Computed values

[rev-vdW-DF2] amorphous InGaZnO4 surface model (OH coverage = 6.9 nm⁻²), band of the O-H stretch of hydrogen-bonded OH bonded to Ga and In (one mode per cell) at the reacting site after the step O-GaMe2* + H2O → O-GaMe(OH)* + CH4 (earlier: GaMe3 binds at O-H and loses Me as CH4), simulation cell of 1.2 nm² (remark: such values missed their lab check in r2SCAN+rVV10; one small patch, and a learned potential made the glass; the product may have lower forms): harmonic wavenumber = 3306 cm-1
[r²SCAN+rVV10] hydroxylated α-Al2O3(0001) surface with 15.3 bridging OH groups per nm², gain peak (mostly the O-H stretch of hydrogen-bonded OH bonded to two Al; the lower in wavenumber of 2 such) in the infrared difference spectrum (after less before, reacting groups only, field normal to the surface, 20 cm-1 line width) of the step O-H* + (O)2MoF4* → (O)3MoF3* + HF (earlier: MoF6 binds at O-H and loses F as HF, then the grafted group loses F as HF to another O-H), simulation cell of 1.4 nm² (remark: such values missed their lab check in r2SCAN+rVV10; the product may have lower forms): harmonic wavenumber = 3564 cm-1
[rev-vdW-DF2] hydroxylated m-HfO2(001) with 7.6 bridging OH/nm², band of the bend of OH bonded to three Hf (the higher in wavenumber of 2 such; one mode per cell) at the reacting site before the step O-H* + O-HfCl3* → (O)2HfCl2* + HCl (earlier: HfCl4 binds at O-H and loses Cl as HCl; one surface proton had also moved), simulation cell of 1.1 nm² (remark: such values missed their lab check in r2SCAN+rVV10): harmonic wavenumber = 792 cm-1
[DFT (PBEsol)] bare Ta(110), band of the bend of CH bonded to two C and two Ta (the 2nd highest in wavenumber of 9 such; 2 modes per cell) at the reacting site after the step RuCp2 → Ru(C5H5)* + C5H5*, 1.2 nm² cell (remark: such values missed their lab check in r2SCAN+rVV10; the product may have lower forms): harmonic wavenumber (intensity-weighted mean) = 1196 cm-1
[r²SCAN+rVV10] α-cristobalite SiO2(101) surface with 4.9 single silanol groups per nm², band of the bend of OH bonded to Al (mixed with the motion of the slab's own bonds; the lower in wavenumber of 2 such; one mode per cell) at the reacting site before the step Al-O-H* + Hf(NMe2)4 → Al-O-Hf(NMe2)3* + HNMe2 (earlier: AlMe3 monomer binds at O-H and loses Me as CH4, then H2O replaces the grafted group's Me with OH, releasing CH4 (twice)), simulation cell of 1.6 nm² (remark: such values missed their lab check in r2SCAN+rVV10; less sure, as it couples to atoms that were held): harmonic wavenumber = 670 cm-1
[hybrid DFT (HSE06)] diamond-cubic germanium, substitutional bismuth atom adjacent to a hydrogen interstitial defect, at the measured lattice, charge 0, C3v symmetry, local vibrational mode: the highest of 2, mainly a stretch of Ge-H (remark: the cell may be too small): harmonic wavenumber (64-site cell, one k-point) = 1801 cm-1
[rev-vdW-DF2] Rh(111) (clean), band of the Rh-O stretch of O bonded to C and Rh (one mode per cell) at the reacting site after the step CoCp(CO)2 → Co(C5H5)(CO)* + CO*, simulation cell of 1.0 nm² (remark: such values missed their lab check in r2SCAN+rVV10; the product may have lower forms): harmonic wavenumber = 288 cm-1
[DFT (PBEsol)] otherwise hydrogen-covered silicon(001)-2×1 with a top layer of germanium, band of the symmetric Si-H stretch of SiH2 bonded to two Ge (one mode per cell) at the reacting site before the step SiH2* → Si* + H2(g) (bridging the two atoms of one dimer (Ge and Ge)), simulation cell of 2.4 nm²: harmonic wavenumber = 2119 cm-1
[DFT (PBEsol)] bare Mo(110), band of the W-F stretch of F bonded to Mo and W (2 modes per cell) at the reacting site before the step WF5* → WF4* + F* (earlier: WF6 dissociates at its bond to F), 1.1 nm² cell (remark: such values missed their lab check in r2SCAN+rVV10): harmonic wavenumber (intensity-weighted mean) = 499 cm-1
[HSE06 at r²SCAN's lattice] cubic yttrium oxide (space group Ia-3), aluminum replacing yttrium adjacent to hafnium replacing yttrium, charge +1, C1 symmetry, local vibrational mode: the 2nd highest of 2 found about its light atoms, mostly of atoms other than the defect's Al (remark: its lab check passed, but had no case like this; the structure may be metastable in r2SCAN): harmonic wavenumber = 654 cm-1
[DFT (r2SCAN)] zircon (ZrSiO4), zirconium vacancy defect adjacent to a hydrogen interstitial defect, charge -3, C1 symmetry, local vibrational mode: the only one, mainly a stretch of O-H: harmonic wavenumber = 3573 cm-1, harmonic wavenumber (D in place of the defect's H) = 2605 cm-1, harmonic wavenumber (¹⁸O in place of ¹⁶O at an O 0.97 Å from the defect's H) = 3561 cm-1
[DFT (r2SCAN)] cubic BAs (space group F-43m), C on As's site next to interstitial H, charge -1, C3v symmetry, local vibrational mode: the 3rd highest of 7 found about its light atoms, 2-fold degenerate (remark: further local modes may be missing): harmonic wavenumber = 870 cm-1, harmonic wavenumber (64-site cell, one k-point) = 886 cm-1, harmonic wavenumber (¹³C in place of ¹²C at the defect's C) = 850 cm-1
[r²SCAN+rVV10] GaN(10-10), with one NH2 on each top Ga and one H on each top N, band of the bend of NH bonded to three Ga (the lower in wavenumber of 2 such; one mode per cell) at the reacting site before the step N-H* + HfCl4 → N-HfCl3* + HCl, 1.0 nm² cell: harmonic wavenumber = 992 cm-1, harmonic wavenumber with D in place of H = 756 cm-1
[rev-vdW-DF2] hydroxylated m-ZrO2(-111) with 4.5 bridging OH/nm², band of the O-H stretch of OH bonded to Hf and two Zr (one mode per cell) at the reacting site before the step O-H* + O-HfCl3* → (O)2HfCl2* + HCl (earlier: HfCl4 binds at O-H and loses Cl as HCl), simulation cell of 1.3 nm² (remark: such values missed their lab check in r2SCAN+rVV10): harmonic wavenumber = 3596 cm-1
[PBEsol at r²SCAN's lattice] β-Ga2O3 (space group C2/m), Be on Ga's site next to interstitial Li, charge 0, at a 4-fold site of Ga, Cs symmetry, local vibrational mode: the 2nd highest of 2, shared by the defect's Li and Be (remark: its lab check passed, but had no case like this): harmonic wavenumber = 891 cm-1
[DFT (PBEsol)] β-Si3N4(0001) with NH2 and NH coverages of 6.0 and 6.0 nm⁻², band of the scissor of NH2 bonded to Hf (2 modes per cell) at the reacting site after the step N-Hf(NH2)(NEtMe)2* + NH3 → N-Hf(NH2)2(NEtMe)* + HNEtMe (earlier: Hf(NEtMe)4 binds at N-H and loses NEtMe as HNEtMe, then NH3 replaces the grafted group's NEtMe with NH2, releasing HNEtMe), simulation cell of 1.5 nm² (remark: such values missed their lab check in r2SCAN+rVV10; the product may have lower forms): harmonic wavenumber (intensity-weighted mean) = 1466 cm-1